When the Ba-Rh-In compound Ba$_{3}$Rh$_{4}$In$_{2}$ in C2/m, monoclinic is calculated with r²SCAN, the mean interband ε2 from 800 to 2500 nm is 29.
We ran r²SCAN on lanthanum technetium germanide (LaTc$_{4}$Ge$_{2}$) in Cmmm, orthorhombic and found that its mean interband ε2 from 800 to 2500 nm is 25.
We ran r²SCAN on the Ca-Ta-Rh compound CaTaRh in P4/nmm, tetragonal and found that its mean interband ε2 from 800 to 2500 nm is 12.
When YCoSi3 in I4mm is calculated with r²SCAN, the mean interband ε2 from 800 to 2500 nm is 31.
When the Sc-Pd-Au compound ScPd$_{2}$Au$_{6}$ in C2/m, monoclinic is calculated with r²SCAN, the mean interband ε2 from 800 to 2500 nm is 35.
We ran r²SCAN on the Sc-Os-Zn compound Sc$_{6}$OsZn$_{5}$ in Cmmm, orthorhombic and found that its mean interband ε2 from 800 to 2500 nm is 16.
When hafnium copper arsenide (Hf$_{2}$CuAs) in P2$_{1}$/m, monoclinic is calculated with r²SCAN, the mean interband ε2 from 800 to 2500 nm is 22.
We ran r2SCAN+rVV10 on lanthanum phosphide (La$_{3}$P$_{2}$) in P$\bar{3}$m1, trigonal and found that its mean interband ε2 from 800 to 2500 nm is 21.
When nickel platinum germanide (NiPt$_{3}$Ge$_{4}$) in Pm, monoclinic is calculated with r²SCAN, the mean interband ε2 from 800 to 2500 nm is 30.
We ran r²SCAN on Sc$_{5}$SbSe$_{5}$ in C2/m, monoclinic and found that its mean interband ε2 from 800 to 2500 nm is 5.3.
We ran r²SCAN on titanium niobium carbide (Ti$_{3}$NbC) in C2/m, monoclinic and found that its mean interband ε2 from 800 to 2500 nm is 45.
When Sc2IrGa3 in Fmmm is calculated with r²SCAN, the mean interband ε2 from 800 to 2500 nm is 29.